According to scalar-relativistic MP2, a neutral Ne atom interacting with a neutral Pd atom in vacuum (lowest-energy state found, with respect to the isolated atoms) (remark: not checked against measurements) has an energy relative to the separated atoms at R = 1.2 Å of 28.91 eV, an energy relative to the separated atoms at R = 1.3 Å of 18.05 eV, an energy relative to the separated atoms at R = 1.4 Å of 11.17 eV, an energy relative to the separated atoms at R = 1.5 Å of 6.873 eV, an energy relative to the separated atoms at R = 1.6 Å of 4.242 eV and an energy relative to the separated atoms at R = 1.8 Å of 1.694 eV.

At the r2SCAN+rVV10 level, H2O adsorbate on Si–CH3-functionalized α-cristobalite SiO2(101) (Si–CH3: 4.9 nm⁻²) (associative (non-dissociative) adsorption at 0.61 nm⁻²) (remark: not checked against measurements) shows an E_slab+ads − E_slab − E_ads,free of -0.40 eV.

According to r2SCAN + Boltzmann transport, tetragonal Cu2As [P4/nmm, #129] (remark: this method missed its lab check) has a phonon-limited electrical resistivity along a at 373 K of 15.8 uOhm cm, a c-axis phonon-limited resistivity at 373 K of 21.4 uOhm cm and a phonon-limited electrical resistivity at 373 K, averaged over directions of 17.3 uOhm cm.

At the optB88-vdW//rev-vdW-DF2 level, the reaction 2 Rh(acac)3(g) + 15/2 Al(CH3)2Cl(g) → Rh2Al5(s) + 5/2 AlCl3(g) + 6 CH3CHCH2(g) + 6 C2H4(g) + 3/2 C2H2(g) + 12 CO(g) + 12 H2(g) (acac: acetylacetonate) (remark: this method missed its lab check, putting depositions too far uphill) shows a reaction energy without zero-point or thermal corrections of 23.75 eV, a Gibbs free energy of reaction at 200 °C and 1 bar partial pressure of each gas of 0.46 eV, a Gibbs free energy of reaction at 300 °C and 1 bar partial pressure of each gas of -3.66 eV and a Gibbs free energy of reaction at 400 °C and 1 bar partial pressure of each gas of -7.76 eV.

At the r2SCAN ΔSCF on r2SCAN+rVV10 geometries level, a surface Ir atom (bonded to O and 9 Ir, and to C of the adsorbate; 1.0 Å below the adsorbate-free surface's top heavy atom) beside intact adsorbed COS on Ir(111), with a quarter layer of O in fcc hollows (2×2) (coverage 0.98 per nm²) (remark: its lab check passed, but had no case like this; at best metastable, as a reacted form is lower) shows an E_B(Ir 4f7/2) (E_F = 0, calibrated to one experimental line) of 60.82 eV, an iridium 4f7/2 core-electron binding energy shift (ΔCEBE) from the same level in the substrate of 0.01 eV, an Ir 4f7/2 CLS in the initial-state approximation, relative to the substrate peak of -0.17 eV and a core-hole screening contribution to the Ir 4f7/2 BE shift relative to the substrate signal of 0.18 eV.

At the r²SCAN level, B on Si's site next to interstitial F in diamond cubic Si [Fd-3m] (charge 0, C1 but nearly Cs symmetry, atom: the defect's F, with 2 Si as neighbours) shows a Si–F–Si bond angle of 176 degrees.

According to harmonic transition-state theory on r2SCAN+rVV10//rev-vdW-DF2, the reaction C2* → 2 C* on Si-terminated CoSi2(111) (remark: the same calculation in rev-vdW-DF2 missed its lab check on barriers; the saddle has no imaginary mode on a rigid slab; the barrier may be too low, as DFT didn't follow the whole path) has a decadic logarithm of the forward rate coefficient in s⁻¹ at 200 °C of -11.2, a decadic logarithm of the forward rate coefficient in s⁻¹ at 300 °C of -7.0 and a decadic logarithm of the forward rate coefficient in s⁻¹ at 400 °C of -4.1.

According to ωB97M-V with measured sublimation enthalpies, the reaction Mo(CH2CHCH2)4(g) + 2 CH3OH(g) → Mo(s) + 4 CH3CHCH2(g) + 2 HCHO(g) (remark: this method missed its lab check) has a ΔH_r at 298 K of -1.13 eV.

According to RPBE, monoclinic hafnium oxide [P2_1/c, #14] (baddeleyite structure, a < b < c, β = 100°, (101)[010] shear, all other stress components relaxed) (remark: the same calculation in r2SCAN missed its lab check) has an ideal shear strength (first maximum of the true stress) of 8.03 GPa.

At the HSE06 on r2SCAN geometries level, a Zn atom (bonded to 4 O at 1.91 to 2.13 Å) in amorphous Ga-Zn-O with Ga:Zn = 1:5 (defect-free, melt-quenched sample 2) (remark: such values missed their lab check; a learned potential made the glass) shows a nuclear quadrupole coupling constant C_Q of ⁶⁷Zn of 22.3 MHz.

According to r2SCAN+rVV10//rev-vdW-DF2, the dissociation of adsorbed SiBr2CH3 into adsorbed SiBrCH3 and adsorbed Br on the Si-terminated (021) surface of C49-TiSi2 (indexed with a < c < b) (remark: the same calculation in rev-vdW-DF2 missed its lab check; no saddle, as the path falls straight to the products) has a forward barrier on the proposed reaction coordinate, measured from the adsorbed reactant of 0.45 eV.

According to ωB97X-D3(BJ), the WO2Cl2 + HCHO → W(HCOO)(OH)Cl2 addition transition state in the gas phase (step 2 of 2 on the singlet surface) has a H–C distance (bond broken in the reaction) of 1.55 Å, a Mayer bond order (MBO) of the H–C bond cleaved during the reaction of 0.44, a H–O distance (bond formed in the reaction) of 1.24 Å, a Mayer bond order of the H–O bond formed in the reaction of 0.49, a C–O distance (bond formed in the reaction) of 1.34 Å and a Mayer bond order of the C–O bond formed in the reaction of 1.04.